Computed values

monoclinic HfO2 [P21/c], interstitial Ru, net spin 1 μB at charge +1 and 0 μB at charge 0 | HSE06 (remark: such energies were too low in their lab check) | vertical optical emission energy, conduction band to defect, charge +1 before capture 0.91 eV | vertical defect-to-conduction-band transition energy, initial charge 0 2.74 eV